Computed values

crystal	system	functional	remark	ground-state Bader charge of O [e]	net Bader charge of the core-ionized oxygen atom, core-hole charge included [e]
a-SiO2 (4.1 Si-CH3/nm²)	surface O atom (bonded to Si, and to Al of the adsorbate; 0.4 Å below the adsorbate-free surface's top heavy atom) beside reacted AlMe3 (split into C2H6Al (on O) and CH3 (on Si)), coverage 0.69 × 10¹⁴ cm⁻²	r²SCAN on r²SCAN+rVV10 geometries	one small patch, and a learned potential made the glass; other products may be lower	-1.63	-0.91
Al2O3 (amorphous, 7.2 surface OH per nm²)	surface O atom (bonded to H and 2 Al; donating an H bond to O; 2.5 Å below the adsorbate-free surface's top heavy atom) beside intact adsorbed BH3, coverage 0.90 × 10¹⁴ cm⁻²	r²SCAN on r²SCAN+rVV10 geometries	one small patch, and a learned potential made the glass; the surface is metastable, as it has a lower form; a bond of the surface opens	-1.57	-0.92
HfO2(-111) (monoclinic, hydroxylated, 2.3 terminal OH nm⁻² + 2.3 bridging OH nm⁻²)	surface O atom (bonded to 3 Hf, and to Hf of the adsorbate; 1.3 Å below the adsorbate-free surface's top heavy atom) beside the adsorbed product of the step O-Hf(NEtMe)3* → O-Hf(NEtMe)(NMeCHMe)* + HNEtMe (earlier: Hf(NEtMe)4 binds at O-H and loses NEtMe as HNEtMe), coverage 0.76 × 10¹⁴ cm⁻²	r²SCAN on r²SCAN+rVV10 geometries	the product may have lower forms	-1.34	-0.82